Q: What does DFT-PBE give for Ga6Fe6Dy (space group Immm, No. 71)?
A: The ΔHf is -0.31 eV/atom.

Q: What does DFT-PBEsol give for GaSc2N3 (space group P-3m1, No. 164)?
A: The ΔHf is -1.41 eV/atom.

Q: What does MACE-MPA-0 (machine-learned potential) give for Co2Ni3Si10 (space group R-3m)?
A: The ΔHf is -0.42 eV/atom.

Q: What does PBE+U give for MnYGdSe4 (space group P21, No. 4)?
A: The ΔHf is -1.71 eV/atom.